First-principles data

| formula | space group | case | functional | net magnetic moment μ [μ_B/atom] |
|---|---|---|---|---|
| Ni3Fe2Pt | P1 | - | BEEF-vdW | 1.31 |
| Ru2Co | P-3m1 | (0001) surface, 12.6 Å film | PBEsol+SOC | 0.30 |
| Rh6NiAl5 | Cmmm | (010) surface, 6.3 Å film | HSE | 0.16 |
| rock-salt PuSb | - | (001)-oriented surface, 12.3 Å thick layer | mTASK | 2.52 |